Calculated properties

tetragonal La12AlSn3 (P4/mmm, tetragonal)
functional: DFT-r2SCAN
volume: 31.9 Å³ per atom

monoclinic Cu2CdSiS3Te (Cm, monoclinic)
functional: DFT-HSE06
mean electron effective mass: 0.21 electron masses

ScInAl2N4 (Cmmm), at 1.5 GPa
functional: DFT-HSE06
volume: 10.2 Å³ per atom

tetragonal Ni7CuN2 (P4/mmm, tetragonal)
functional: SevenNet-l3i5 (machine-learned potential)
lowest optical phonon at the zone centre (negative if imaginary): -62.64 cm⁻¹

Ti2PtAl3 (Cmmm)
functional: TM
density of states within about 0.2 eV of the Fermi level: 0.672 states/eV per atom

cubic MnRuFeAl (F-43m, cubic)
functional: RPA@PBEsol
remark: not the ground state; doubtful: it includes the strain energy of another functional's geometry
formation energy: -0.27 eV per atom

tetragonal CdHgSSe (I-4m2, tetragonal)
functional: DFT-r2SCAN
remark: doubtful: the gap is so narrow that the bands may be inverted
hole mass (harmonic mean over directions): 0.084 m_e

monoclinic Mg2HfZrN4 (P2/m, monoclinic), ε_biax = -2% in the (001) plane
functional: PET-OMAD-S+D3(BJ) (machine-learned potential)
energy relative to the unstrained cell: 12.83 meV/atom
mean in-plane stress, positive in tension: -9.884 GPa

trigonal CaMg2Hf9O3 (P-3m1, trigonal)
functional: DFT-r2SCAN
formation energy: -0.88 eV per atom

tetragonal Fr2AsOF5 (I4mm, tetragonal)
functional: r2SCAN+D3(BJ)
volume: 21.4 Å³ per atom

tetragonal ZnAu (P4/mmm, tetragonal), using the TaAu cell parameters
functional: DFT-PBEsol
elastic constant C13: 65.77 GPa
elastic constant C33: 79.42 GPa
elastic constant C44: 9.71 GPa
Poisson's ratio (Hill average): 0.428
longitudinal speed of sound in a polycrystal: 2.697 km/s
transverse speed of sound in a polycrystal: 0.957 km/s

HfPd4Zn (F-43m)
functional: vdW-DF-C09
formation energy: -0.40 eV per atom

monoclinic Sn3Pb3STe5 (Cm, monoclinic)
functional: DFT-HSE06
computed band gap: 0.61 eV

tetragonal MnPtPd2 (P4/mmm, tetragonal)
functional: WC
remark: doubtful: it includes the strain energy of another functional's geometry
formation energy: -0.21 eV per atom

monoclinic C10H8BrN3O2 (P2_1/m, monoclinic)
functional: TPSSh
computed smallest direct gap: 3.167 eV

tetragonal FeNi2Al4 (I4/mmm, tetragonal)
functional: MACE-MPA-0 (machine-learned potential)
shear modulus (Hill average): 78.71 GPa
Young's modulus (Hill average): 198.8 GPa
elastic constant C11: 232.2 GPa
elastic constant C12: 79.90 GPa
elastic constant C13: 111.5 GPa
elastic constant C33: 187.8 GPa

orthorhombic CdSnAs2 (Ama2, orthorhombic)
functional: GAM
formation energy: -0.04 eV per atom
experiment: CdSnAs2 (I-42d): formation enthalpy = -60.7 kJ/mol, or -0.157 eV/atom

tetragonal Mn3Co4Pt (P-4m2, tetragonal)
functional: DFT-r2SCAN
remark: doubtful
density of states within about 0.2 eV of the Fermi level: 0.511 states/eV per atom
spin polarisation near the Fermi level: -13.59 %
largest spin moment on one atom: 3.485 μB

rhombohedral BiCrF6 (R-3, rhombohedral)
functional: SevenNet-l3i5 (machine-learned potential)
volume: 16.5 Å³ per atom

CBr4 phase II, pressure: 8 GPa
functional: DD-RSH-CAM
computed band gap: 3.92 eV

monoclinic SrGaTaO5 (C2/c, monoclinic), +0.75% [010] uniaxial strain
functional: DFT-HSE06
lattice constant a: 6.945 Å
lattice constant b: 9.313 Å
lattice constant c: 7.492 Å
density: 6.300 g/cm³
mean distance to the nearest neighbour: 1.954 Å
shortest distance from Ga to its first shell of neighbours: 1.844 Å

Hg2Zn5S7 (I-4m2)
functional: DFT-r2SCAN
formation energy: -0.76 eV per atom

tetragonal CoNi4 (I4/m, tetragonal)
functional: MACE-MPA-0 (machine-learned potential)
volume: 11.0 Å³ per atom

cubic CrRh3 (Pm-3m, cubic), all spins aligned parallel
functional: DFT-HSE06
net magnetic moment: 0.51 μB per atom